Calculated properties

Formula, Space group, Functional, Average volume per atom [Å³/atom]
A-site-ordered perovskite Co₂LaBaO₆, "P4/mmm, #123", DFT (r2SCAN), 11.6
ordered Ba₀.₅Sr₀.₅Te₂, "I422, #97", DFT (PBEsol), 35.4
In₅AgTe₈, "P4̄2m, #111", r2SCAN+rVV10, 34.9
LiNiCuAl, F-43m, DFT (r2SCAN), 11.8